interstitial O at the (101) twin boundary of C54-TiSi2, areal solute density 2.49 atoms/nm², lattice parameters ordered a < b < c | LAK + Landauer transport (remark: the same calculation in r2SCAN missed its lab check on pure metals' clean boundaries; may not be converged) | specific resistance added to the clean boundary's 0.335 fΩ m² | specific resistance 1.30 fΩ m² | mean electron reflection probability 45.7 % | Landauer conductance per area 0.3514 ×10¹⁵ S/m²